DFT results

crystal	system	functional	remark	(+3/+1) CTL above the VBM [eV]
MgO (magnesium oxide)	nitrogen–vacancy complex (N_{O}–Va_{Mg})	PBE0	N_O–v_Mg(+3) can rearrange into a lower defect; N_O–v_Mg can rearrange into a lower defect	1.38